Simulation summary

According to SOGGA11, CdHg5SSe5 [P3m1] has a formation energy from the elements of -0.31 eV/atom.
According to rev-vdW-DF2, PdNO2F6 [Cmmm] has a formation energy from the elements of -0.93 eV/atom.
According to r2SCAN+rVV10, GaZn5Mn2 [Pbam] has a formation energy from the elements of -0.14 eV/atom.
At the r2SCAN+rVV10 level, In3Au3Ni3Pd [P3m1] (remark: doubtful: it includes the strain energy of another functional's geometry) shows a formation energy from the elements of -0.14 eV/atom.